Relaxed structures from a DFT study of Zr on Si's site near the interface of orthorhombic Hf0.5Zr0.5O2(100) on amorphous SiO2

They can include metastable forms and reference structures, such as a clean host or a free molecule. Learned potentials proposed many of the starting structures, and made any amorphous part.

A periodic cell (Hf25O174Si36Zr26, charge +2), relaxed in r2SCAN:
261
Lattice="11.3069 0 0 0.0483 11.343 0 0 0 25.8547" pbc="T T T"
O 9.701 7.995 0.008
O 11.201 10.281 0.04
O 6.749 1.073 0.165
O 2.888 6.006 0.163
O 4.959 7.651 0.219
O 9.322 1.887 0.286
O 0.355 6.779 0.317
O 7.278 8.835 0.255
O 4.884 4.106 0.422
O 2.467 10.917 0.364
Zr 2.454 1.847 0.936
Zr 9.134 4.123 0.943
Hf 1.105 4.971 0.923
Hf 3.572 9.284 1.025
Zr 11.317 8.61 1.18
Zr 4.663 5.843 1.285
Zr 6.852 10.693 1.263
Hf 10.489 0.617 1.43
Hf 5.939 2.777 1.369
Hf 8.252 7.403 1.402
O 4.277 1.591 1.785
O 10.943 3.69 1.828
O 8.817 10.74 1.75
O 6.609 6.205 1.876
O 1.886 8.449 1.885
O 7.719 3.328 2.441
O 2.065 3.419 2.449
O 5.352 10.095 2.417
O 0.966 1.097 2.462
O 8.925 5.617 2.588
O 9.938 7.937 2.562
O 3.253 5.598 2.685
O 4.194 7.927 2.662
O 11.069 10.241 2.688
O 6.515 1.03 2.756
O 0.736 6.138 2.945
O 5.322 4.022 3.03
O 7.512 8.673 2.984
O 3.039 10.734 3.048
O 9.817 1.621 3.117
Zr 4.623 0.514 3.614
Zr 0.305 2.857 3.601
Zr 7.09 5.122 3.649
Zr 2.45 7.338 3.61
Zr 9.295 9.712 3.712
Hf 7.98 1.823 4.016
Hf 3.465 4.087 4.024
Hf 10.337 6.322 4.005
Hf 5.674 8.603 3.963
Hf 1.284 10.894 3.977
O 3.536 1.995 4.485
O 10.367 4.255 4.509
O 5.863 6.543 4.521
O 1.27 8.802 4.509
O 8.117 11.109 4.547
O 0.551 1.293 5.04
O 7.332 3.565 5.076
O 9.605 8.108 5.068
O 5.1 10.353 5.062
O 1.715 3.567 5.244
O 2.797 5.83 5.152
O 8.485 5.85 5.223
O 3.974 8.103 5.279
O 10.738 10.397 5.272
O 6.21 1.31 5.36
O 4.722 4.266 5.745
O 0.213 6.525 5.732
O 6.989 8.829 5.697
O 2.509 11.086 5.74
O 9.208 2.026 5.762
Zr 9.181 4.092 6.25
Zr 2.34 1.814 6.287
Zr 4.611 6.367 6.284
Zr 0.112 8.642 6.259
Zr 6.89 10.905 6.291
Hf 10.411 0.646 6.601
Hf 8.154 7.45 6.594
Hf 3.693 9.701 6.621
Hf 5.887 2.887 6.666
Hf 1.414 5.145 6.66
O 1.989 8.57 7.133
O 4.167 1.763 7.238
O 11.008 3.965 7.165
O 6.453 6.269 7.236
O 8.707 10.878 7.198
O 0.861 1.14 7.608
O 7.68 3.438 7.727
O 3.2 5.671 7.741
O 9.911 7.976 7.652
O 5.439 10.28 7.739
O 8.88 5.675 7.8
O 11.066 10.223 7.813
O 4.385 7.965 7.894
O 6.556 1.184 8.013
O 2.047 3.406 7.975
O 0.806 6.266 8.347
O 7.529 8.601 8.345
O 3.104 10.835 8.409
O 9.809 1.758 8.45
O 5.288 3.992 8.469
Zr 7.105 5.149 8.844
Zr 2.545 7.471 8.868
Zr 9.243 9.76 8.869
Zr 4.764 0.693 8.994
Zr 0.215 2.911 8.954
Hf 1.235 10.851 9.129
Hf 10.282 6.448 9.166
Hf 5.694 8.851 9.328
Hf 7.98 1.937 9.354
Hf 3.455 4.086 9.374
O 1.203 8.777 9.627
O 10.36 4.37 9.854
O 5.961 6.66 9.98
O 8.317 11.313 10.032
O 0.691 1.255 10.114
O 3.595 2.019 10.092
O 9.658 8.185 10.224
O 2.705 5.863 10.308
O 8.508 5.988 10.324
O 7.321 3.722 10.414
O 3.912 8.216 10.443
O 10.728 10.422 10.354
O 5.092 10.524 10.411
O 6.232 1.485 10.637
O 1.626 3.565 10.686
O 7.09 9.075 10.904
O 0.04 6.579 11.043
O 4.66 4.397 11.11
O 2.179 10.854 11.1
O 9.175 2.236 11.172
O 6.353 6.567 11.404
Zr 0.195 8.723 11.442
Zr 2.176 1.559 11.538
Zr 9.043 4.301 11.488
Zr 4.283 6.473 11.557
Hf 10.004 0.431 11.677
Hf 8.292 7.619 11.723
Zr 6.83 11.03 11.695
Hf 1.187 5.257 11.899
Hf 5.846 3.048 12.079
O 1.911 8.33 12.278
Hf 3.365 9.678 12.349
O 0.255 1.485 12.607
O 10.821 4.01 12.577
O 8.503 11.176 12.677
O 3.508 0.617 12.933
O 2.964 5.804 12.938
O 8.576 5.895 12.896
O 9.93 8.18 12.86
O 4.534 7.934 12.98
O 11.003 10.336 12.952
O 6.044 1.244 13.121
O 7.287 3.898 13.217
O 1.837 3.225 13.326
Si 0.217 2.849 13.45
O 7.39 8.427 13.39
O 4.401 3.253 13.533
O 5.367 10.265 13.456
O 0.749 5.849 13.844
Si 4.843 0.454 13.882
Si 10.362 9.267 14.009
Si 7.627 5.279 14.087
O 2.801 9.801 14.293
Si 3.098 3.434 14.435
Si 2.218 6.068 14.424
O 6.329 6.197 14.438
Zr 5.869 8.18 14.35
O 0.332 8.684 14.802
O 10.941 2.615 14.882
O 9.214 9.58 15.115
O 2.846 4.812 15.236
Si 1.878 8.888 15.235
O 2.576 7.399 15.256
O 8.529 5.094 15.413
O 4.787 0.675 15.49
O 2.81 2.253 15.504
O 0.328 0.24 15.99
Si 11.004 1.707 16.224
Si 4.065 1.819 16.43
O 9.502 7.346 16.422
O 4.978 3.174 16.538
O 9.458 1.496 16.64
Si 9.209 8.928 16.622
Si 9.342 5.753 16.667
O 1.75 9.492 16.746
O 10.718 4.94 16.927
Si 0.527 10.466 17.182
O 0.493 2.602 17.31
O 7.447 3.065 17.264
O 7.701 9.1 17.319
O 10.415 9.664 17.418
Si 6 3.593 17.73
O 3.66 1.374 17.928
Si 8.633 2.161 17.86
Si 11.022 3.807 18.075
O 6.07 5.177 18.098
O 8.605 5.558 18.073
O 0.862 11.311 18.514
O 7.98 0.974 18.721
O 9.675 3.104 18.678
Si 7.056 8.901 18.862
O 5.54 2.777 19.04
Si 7.316 5.797 18.982
O 5.448 9.056 19.157
O 0.598 4.396 19.261
O 7.306 7.373 19.255
Si 4.261 1.85 19.384
O 1.261 6.932 19.677
O 7.83 9.93 19.819
Si 8.417 0.062 19.977
Si 0.292 10.966 19.993
O 10.048 11.302 20.046
O 0.521 9.389 20.121
O 4.773 0.554 20.17
Si 1.126 5.455 20.335
O 3.283 2.643 20.414
O 7.445 5.041 20.389
O 3.076 8.749 20.399
Si 1.541 8.251 20.582
Si 4.682 8.792 20.602
O 2.591 5.081 20.871
O 0.96 0.469 21.144
O 5.05 4.391 21.18
O 7.929 0.786 21.307
O 5.193 7.437 21.333
Si 3.544 3.921 21.418
O 0.166 5.532 21.643
Si 4.699 0.151 21.745
Si 6.561 4.598 21.67
O 5.086 9.925 21.691
O 1.104 7.93 22.112
O 7.185 3.22 22.21
O 3.25 0.387 22.352
Si 7.217 1.634 22.447
Si 1.687 0.655 22.559
O 5.728 1.031 22.625
O 6.504 5.75 22.812
Si 0.462 6.611 22.825
Si 5.475 7.006 22.877
O 3.368 3.703 23.021
O 1.408 2.135 23.153
O 4.098 6.671 23.644
O 10.412 6.776 23.682
O 6.191 8.199 23.738
O 1.225 10.924 23.672
O 8.106 1.422 23.787
O 1.617 6.179 23.861
Si 2.521 2.86 24.119
Si 2.832 6.927 24.652
O 3.333 1.745 24.952
O 2.665 8.46 25.156
Si 5.904 8.67 25.238
Si 7.943 1.913 25.288
Si 10.202 6.45 25.267
Si 1.154 11.106 25.258
O 1.887 3.587 25.482
O 10.697 4.797 25.517
O 5.23 10.097 25.624
O 7.45 3.414 25.658
O 0.616 1.232 25.79
O 8.655 5.905 25.824

A periodic cell (Hf25O174Si36Zr26, charge +2), relaxed in r2SCAN:
261
Lattice="11.3069 0 0 0.0483 11.343 0 0 0 25.8547" pbc="T T T"
O 9.695 7.984 0.009
O 11.188 10.27 0.043
O 2.872 5.991 0.137
O 6.718 1.076 0.164
O 4.937 7.655 0.244
O 7.262 8.843 0.25
O 9.294 1.897 0.296
O 0.349 6.785 0.325
O 2.457 10.931 0.346
O 4.871 4.146 0.393
Zr 2.385 1.845 0.994
Zr 9.095 4.119 0.961
Hf 1.086 4.984 1.005
Hf 3.587 9.351 1.129
Zr 11.297 8.614 1.209
Zr 4.645 5.856 1.321
Zr 6.829 10.701 1.268
Hf 10.449 0.616 1.437
Hf 5.893 2.786 1.353
Hf 8.22 7.402 1.405
O 8.788 10.744 1.736
O 4.229 1.609 1.786
O 10.907 3.688 1.833
O 6.596 6.2 1.857
O 1.875 8.457 1.865
O 7.665 3.327 2.433
O 5.308 10.092 2.409
O 0.923 1.089 2.467
O 2.005 3.407 2.454
O 3.148 5.588 2.633
O 8.885 5.613 2.587
O 9.897 7.935 2.562
O 6.462 1.034 2.743
O 4.16 7.91 2.675
O 11.026 10.239 2.69
O 0.675 6.139 2.93
O 5.262 4.068 2.987
O 7.471 8.678 2.968
O 3 10.717 2.998
O 9.769 1.62 3.111
Zr 4.595 0.525 3.638
Zr 0.231 2.857 3.643
Zr 2.417 7.335 3.642
Zr 7.052 5.123 3.663
Zr 9.254 9.707 3.729
Hf 7.931 1.821 4.026
Hf 3.41 4.09 4.022
Hf 10.284 6.314 4.027
Hf 5.647 8.597 3.982
Hf 1.244 10.891 3.992
O 3.479 1.999 4.455
O 10.311 4.251 4.517
O 5.811 6.542 4.472
O 1.226 8.802 4.491
O 8.063 11.107 4.526
O 0.492 1.287 5.042
O 5.048 10.348 5.048
O 7.275 3.564 5.064
O 2.741 5.821 5.118
O 9.547 8.104 5.065
O 1.661 3.564 5.238
O 8.454 5.839 5.232
O 6.154 1.307 5.332
O 3.916 8.094 5.261
O 10.701 10.393 5.272
O 4.665 4.259 5.713
O 0.175 6.537 5.714
O 6.936 8.821 5.692
O 2.473 11.093 5.703
O 9.149 2.024 5.755
Zr 2.295 1.817 6.301
Zr 9.085 4.091 6.314
Zr 4.563 6.358 6.292
Zr 0.042 8.642 6.283
Zr 6.833 10.908 6.304
Hf 10.345 0.644 6.62
Hf 8.097 7.433 6.61
Hf 3.642 9.694 6.627
Hf 5.839 2.894 6.674
Hf 1.343 5.144 6.667
O 6.416 6.233 7.122
O 1.908 8.582 7.129
O 4.121 1.752 7.205
O 10.93 3.983 7.162
O 8.66 10.846 7.168
O 0.812 1.141 7.613
O 7.608 3.442 7.73
O 3.124 5.676 7.696
O 9.865 7.965 7.657
O 5.391 10.258 7.716
O 4.286 7.982 7.844
O 11.006 10.226 7.831
O 8.763 5.699 7.869
O 6.5 1.178 7.982
O 1.977 3.413 7.95
O 0.718 6.282 8.342
O 7.482 8.578 8.343
O 9.745 1.761 8.418
O 5.226 3.989 8.422
O 3.04 10.838 8.364
Zr 6.936 5.23 8.935
Zr 2.486 7.446 8.869
Zr 9.177 9.749 8.894
Zr 4.725 0.66 8.991
Zr 0.154 2.919 8.961
Hf 1.188 10.88 9.136
Hf 10.184 6.447 9.211
Hf 5.67 8.746 9.312
Hf 7.917 1.933 9.354
Hf 3.42 4.072 9.368
O 1.164 8.797 9.648
O 5.737 6.671 9.733
O 10.31 4.392 9.837
O 8.183 11.259 9.945
O 3.514 2.004 9.986
O 0.563 1.262 10.14
O 2.721 5.849 10.267
O 9.542 8.169 10.266
O 7.302 3.706 10.42
O 8.378 5.983 10.446
O 3.814 8.249 10.418
O 10.664 10.42 10.366
O 5.028 10.486 10.39
O 6.166 1.476 10.64
O 1.595 3.569 10.641
O 0.029 6.59 11.024
O 6.948 8.964 11.007
O 2.207 10.93 11.024
O 9.174 2.209 11.128
O 4.681 4.331 11.058
Zr 4.483 6.484 11.447
Zr 0.043 8.716 11.431
Zr 2.165 1.593 11.509
Zr 9.04 4.29 11.522
Hf 10.049 0.468 11.704
Zr 6.775 11.002 11.71
Hf 1.242 5.285 11.847
Hf 8.135 7.542 11.924
Hf 5.924 3.077 12.117
Hf 3.471 9.669 12.132
O 1.856 8.402 12.194
O 6.314 6.434 12.374
O 10.881 4.012 12.543
O 8.499 11.166 12.604
O 0.289 1.498 12.67
O 3.031 5.829 12.835
O 3.497 0.868 12.907
O 4.405 7.967 12.893
O 9.869 8.177 12.893
O 8.778 5.804 13.021
O 10.98 10.315 12.958
O 6.091 1.286 13.143
O 7.538 3.752 13.228
O 5.245 10.367 13.226
O 1.907 3.303 13.285
Si 0.293 2.901 13.459
O 4.527 3.385 13.578
O 7.405 8.427 13.639
Si 4.818 0.517 13.813
O 0.818 5.924 13.78
Si 10.348 9.253 14.032
O 2.625 9.88 14.011
Zr 5.9 7.478 14.126
Si 7.935 5.05 14.22
Si 2.305 6.14 14.312
Si 3.171 3.521 14.404
O 0.34 8.646 14.779
O 11.079 2.711 14.923
O 6.656 5.784 14.877
O 2.68 7.492 15.115
Si 1.897 8.934 15.095
O 2.927 4.92 15.18
O 9.27 9.606 15.177
O 4.737 0.689 15.431
O 8.979 4.867 15.448
O 2.844 2.365 15.488
O 0.373 0.283 15.98
Si 11.074 1.756 16.229
Si 4.082 1.853 16.396
O 9.589 7.317 16.424
O 5.037 3.173 16.546
O 9.517 1.566 16.615
O 1.877 9.575 16.594
Si 9.52 5.725 16.726
Si 9.307 8.904 16.658
Si 0.634 10.48 17.131
O 10.918 5.032 17.162
O 7.491 3.075 17.307
O 0.561 2.583 17.366
O 7.867 9.101 17.438
O 10.569 9.621 17.403
Si 6.036 3.59 17.755
O 3.652 1.413 17.895
Si 8.694 2.176 17.865
O 8.631 5.548 18.046
Si 11.127 3.775 18.179
O 6.098 5.166 18.162
O 1.003 11.265 18.494
O 8.062 0.953 18.7
O 9.734 3.102 18.711
Si 7.159 8.893 18.924
Si 7.374 5.789 18.996
O 5.56 2.747 19.051
O 5.537 9.045 19.179
O 7.385 7.358 19.325
Si 4.248 1.855 19.36
O 0.722 4.242 19.408
O 1.28 6.872 19.677
O 7.881 9.946 19.911
Si 8.51 0.068 19.972
Si 0.383 10.932 19.954
O 10.145 11.297 19.989
O 4.69 0.525 20.139
O 0.568 9.351 20.099
O 3.302 2.669 20.416
O 7.508 5.022 20.406
Si 1.189 5.412 20.383
O 3.118 8.693 20.359
Si 1.581 8.207 20.554
Si 4.723 8.776 20.585
O 2.666 5.127 20.948
O 1.055 0.417 21.127
O 5.111 4.35 21.228
O 8.081 0.855 21.294
O 5.226 7.427 21.337
Si 3.592 3.92 21.44
Si 4.712 0.147 21.717
Si 6.626 4.596 21.689
O 0.19 5.507 21.661
O 5.073 9.917 21.686
O 1.14 7.911 22.095
O 7.26 3.236 22.263
O 3.308 0.417 22.429
Si 7.288 1.639 22.424
O 5.798 1.028 22.524
Si 1.727 0.631 22.562
O 6.546 5.76 22.825
Si 0.472 6.609 22.814
Si 5.503 7.002 22.876
O 3.373 3.692 23.042
O 1.419 2.103 23.177
O 4.113 6.66 23.634
O 10.425 6.783 23.677
O 1.237 10.904 23.672
O 8.108 1.386 23.803
O 6.175 8.206 23.755
O 1.621 6.167 23.851
Si 2.508 2.869 24.132
Si 2.842 6.905 24.622
O 3.355 1.797 25.003
O 2.654 8.422 25.181
Si 7.919 1.911 25.287
Si 10.2 6.445 25.255
Si 5.873 8.67 25.254
Si 1.13 11.101 25.254
O 1.851 3.59 25.497
O 10.696 4.805 25.541
O 7.423 3.414 25.649
O 5.197 10.098 25.641
O 0.59 1.229 25.784
O 8.654 5.901 25.815

A periodic cell (Hf25O174Si36Zr26, charge +3, net moment 1 μB), relaxed in r2SCAN:
261
Lattice="11.3069 0 0 0.0483 11.343 0 0 0 25.8547" pbc="T T T"
O 9.682 8.001 -0.002
O 11.182 10.271 0.037
O 2.823 5.994 0.053
O 6.741 1.085 0.168
O 4.709 7.788 0.233
O 9.308 1.901 0.306
O 0.332 6.764 0.29
O 7.16 8.813 0.281
O 2.448 10.857 0.339
O 4.857 4.166 0.434
Zr 9.101 4.132 0.949
Hf 1.056 4.953 0.94
Zr 2.438 1.85 0.961
Zr 4.61 5.933 1.241
Zr 11.322 8.593 1.174
Zr 6.865 10.728 1.276
Hf 10.486 0.615 1.43
Hf 5.908 2.813 1.361
Hf 8.225 7.417 1.391
Hf 3.651 9.532 1.354
O 8.816 10.733 1.731
O 4.27 1.587 1.807
O 10.912 3.7 1.847
O 6.55 6.242 1.844
O 1.956 8.439 1.757
O 7.696 3.342 2.439
O 0.965 1.092 2.475
O 2.032 3.426 2.458
O 5.378 10.135 2.491
O 3.215 5.611 2.614
O 8.875 5.639 2.587
O 9.927 7.944 2.551
O 11.069 10.238 2.683
O 6.52 1.053 2.753
O 4.194 7.96 2.752
O 0.709 6.17 2.918
O 5.304 4.007 3.047
O 7.51 8.675 3.003
O 3.052 10.728 3.035
O 9.808 1.615 3.12
Zr 0.276 2.866 3.627
Zr 7.056 5.131 3.647
Zr 2.425 7.333 3.62
Zr 4.683 0.579 3.687
Zr 9.289 9.713 3.717
Hf 7.983 1.842 4.024
Hf 3.443 4.101 4.002
Hf 10.306 6.328 4.005
Hf 5.697 8.601 4.031
Hf 1.26 10.913 4.001
O 3.506 2.007 4.479
O 10.348 4.264 4.516
O 5.853 6.549 4.51
O 1.267 8.813 4.473
O 8.1 11.117 4.546
O 0.527 1.303 5.055
O 7.316 3.581 5.076
O 2.78 5.834 5.102
O 9.59 8.116 5.064
O 5.083 10.369 5.093
O 1.696 3.574 5.244
O 8.485 5.854 5.231
O 6.173 1.325 5.331
O 3.968 8.103 5.318
O 10.744 10.405 5.272
O 4.687 4.264 5.733
O 0.213 6.546 5.707
O 6.981 8.841 5.733
O 2.497 11.094 5.729
O 9.184 2.033 5.773
Zr 2.33 1.825 6.302
Zr 9.133 4.108 6.292
Zr 4.597 6.359 6.301
Zr 0.094 8.645 6.266
Zr 6.874 10.926 6.311
Hf 10.389 0.652 6.619
Hf 1.381 5.15 6.649
Hf 8.147 7.437 6.608
Hf 3.678 9.701 6.644
Hf 5.873 2.914 6.674
O 1.946 8.592 7.146
O 4.16 1.756 7.237
O 10.973 3.989 7.175
O 6.454 6.246 7.154
O 8.697 10.862 7.194
O 0.848 1.143 7.619
O 7.649 3.458 7.736
O 3.155 5.677 7.699
O 9.91 7.975 7.658
O 11.046 10.226 7.831
O 5.442 10.263 7.765
O 8.828 5.701 7.855
O 4.324 7.981 7.893
O 6.549 1.184 7.982
O 2.018 3.409 7.959
O 0.771 6.281 8.342
O 9.791 1.768 8.444
O 5.266 4 8.441
O 7.527 8.569 8.368
O 3.091 10.841 8.401
Zr 7.002 5.229 8.914
Zr 2.515 7.452 8.875
Zr 9.223 9.748 8.878
Zr 4.765 0.669 8.995
Zr 0.198 2.923 8.962
Hf 1.226 10.871 9.13
Hf 10.253 6.445 9.198
Hf 7.958 1.957 9.342
Hf 5.698 8.762 9.328
Hf 3.448 4.074 9.361
O 1.215 8.794 9.686
O 5.777 6.667 9.772
O 10.372 4.398 9.877
O 3.565 1.997 10.033
O 8.261 11.287 9.996
O 0.633 1.259 10.136
O 2.753 5.848 10.273
O 9.628 8.176 10.259
O 7.329 3.717 10.412
O 8.473 5.987 10.398
O 10.704 10.422 10.369
O 3.847 8.248 10.473
O 5.039 10.494 10.479
O 6.216 1.473 10.614
O 1.635 3.556 10.661
O 0.114 6.628 11.043
O 7.031 9.015 10.958
O 2.212 10.899 11.049
O 4.671 4.326 11.077
O 9.178 2.224 11.166
Zr 0.113 8.749 11.437
Zr 2.192 1.577 11.521
Zr 9.048 4.299 11.531
Zr 4.46 6.464 11.479
Hf 10.058 0.466 11.696
Zr 6.873 11.018 11.678
Hf 8.233 7.572 11.814
Hf 1.245 5.259 11.865
O 6.455 6.356 11.958
Hf 5.899 3.054 12.077
Hf 3.553 9.737 12.127
O 1.958 8.445 12.332
O 0.301 1.484 12.641
O 10.874 4.005 12.559
O 8.546 11.164 12.654
O 3.562 0.655 12.88
O 3.035 5.833 12.85
O 4.567 7.955 12.916
O 9.904 8.193 12.865
O 8.754 5.862 13
O 11.025 10.317 12.968
O 6.109 1.228 13.106
O 7.383 3.875 13.214
O 1.891 3.246 13.312
Si 0.269 2.869 13.459
O 4.473 3.246 13.541
O 7.417 8.481 13.479
O 5.325 10.264 13.46
O 0.834 5.868 13.803
Si 4.876 0.482 13.859
Si 10.349 9.26 14.025
O 2.598 9.785 14.007
Si 7.718 5.243 14.116
Si 2.318 6.089 14.34
Zr 5.859 8.112 14.338
Si 3.158 3.455 14.419
O 6.414 6.163 14.486
O 0.301 8.597 14.794
O 10.983 2.625 14.887
Si 1.853 8.862 15.122
O 2.949 4.86 15.183
O 2.672 7.444 15.151
O 9.245 9.604 15.156
O 4.786 0.697 15.466
O 2.84 2.3 15.505
O 8.552 5.031 15.479
O 0.34 0.231 16.002
Si 11.016 1.699 16.218
Si 4.095 1.851 16.426
O 9.504 7.327 16.41
O 5.021 3.194 16.539
O 9.468 1.504 16.63
Si 9.26 8.913 16.648
O 1.846 9.531 16.602
Si 9.373 5.737 16.698
O 10.756 4.929 16.936
Si 0.605 10.435 17.158
O 0.52 2.563 17.313
O 7.476 3.082 17.291
O 7.783 9.123 17.381
O 10.525 9.591 17.413
Si 6.031 3.623 17.74
O 3.685 1.407 17.923
Si 8.658 2.166 17.866
Si 11.063 3.783 18.065
O 6.117 5.209 18.098
O 8.664 5.574 18.125
O 0.994 11.175 18.534
O 7.994 0.979 18.722
O 9.716 3.094 18.683
Si 7.104 8.921 18.901
Si 7.354 5.817 19.004
O 5.548 2.824 19.055
O 0.693 4.361 19.211
O 5.485 9.072 19.158
O 7.345 7.39 19.297
Si 4.276 1.883 19.382
O 1.302 6.926 19.666
O 7.845 9.958 19.88
O 10.1 11.301 19.949
Si 8.466 0.083 19.978
Si 0.338 10.924 20.001
O 4.78 0.578 20.161
Si 1.119 5.441 20.3
O 0.513 9.357 20.28
O 3.298 2.669 20.421
O 7.448 5.047 20.407
O 3.09 8.75 20.407
Si 1.573 8.211 20.624
Si 4.701 8.81 20.589
O 2.53 5.069 20.974
O 0.977 0.475 21.139
O 5.036 4.446 21.215
O 8.04 0.847 21.312
O 5.212 7.456 21.323
Si 3.543 3.926 21.451
O 0.022 5.529 21.502
Si 4.716 0.168 21.731
Si 6.56 4.621 21.686
O 5.087 9.94 21.683
O 7.171 3.242 22.236
O 1.2 7.779 22.157
O 3.274 0.413 22.363
Si 7.256 1.651 22.439
Si 1.702 0.656 22.555
O 5.78 1.017 22.598
O 6.526 5.789 22.825
Si 0.394 6.478 22.759
Si 5.457 7.007 22.858
O 3.409 3.655 23.055
O 1.41 2.125 23.174
O 4.049 6.559 23.531
O 1.53 5.811 23.712
O 10.399 6.739 23.667
O 1.242 10.913 23.667
O 8.121 1.44 23.797
O 6.026 8.222 23.793
Si 2.525 2.839 24.142
Si 2.716 6.644 24.428
O 2.29 8.216 24.799
O 3.33 1.729 24.991
Si 7.936 1.927 25.293
Si 10.175 6.445 25.259
Si 5.758 8.726 25.288
Si 1.135 11.094 25.252
O 1.882 3.565 25.515
O 10.663 4.784 25.526
O 7.426 3.425 25.66
O 5.17 10.183 25.724
O 0.612 1.219 25.8
O 8.63 5.912 25.822
